Computed values

[r2SCAN] Pb7S5Se2 [No. 166] (remark: doubtful): mean electron effective mass = 0.17 m_e
[HSE06] NiMnS2O8 [No. 164]: formation energy = -1.52 eV/atom
[PBEsol] Cd2OTe [No. 122], -1.5% (100) biaxial strain: density of states within about 0.2 eV of the Fermi level = 0.143 states/eV per atom, energy relative to the unstrained cell = 1.439 meV/atom, mean in-plane stress, positive in tension = -0.651 GPa
[optB88-vdW] BiCaK [No. 129]: lowest optical phonon at the zone centre (negative if imaginary) = 55.35 cm⁻¹